formula  space group  system  method  remark  oxygen-17 hyperfine interaction tensor eigenvalue closest to zero [MHz]  ¹⁷O A-tensor eigenvalue of intermediate magnitude [MHz]  oxygen-17 hyperfine interaction tensor eigenvalue farthest from zero [MHz]  core correction A_1c to the ¹⁷O Fermi-contact hyperfine coupling [MHz]
monoclinic ZrO2  P21/c  Se on O's site, charge +3, spin 1/2, on the O site with 3 Zr at a mean 2.09 Å, about C1 symmetry, nucleus: O with 4 Zr at 2.11 to 2.33 Å, 3.07 Å from the atom with the most spin  HSE06  this charge is never the stable one  -2.15  -2.18  -8.89  1.66
α-Al2O3  -  (Ga_Al–Ga_Al) defect complex, charge +1, spin 1/2, about C1 symmetry, nucleus: O with 3 Al at 1.85 to 2.01 Å and 1 Ga at 1.89 Å, 2.89 Å from the atom with the most spin  HSE06  -  3.70  3.78  -8.87  3.29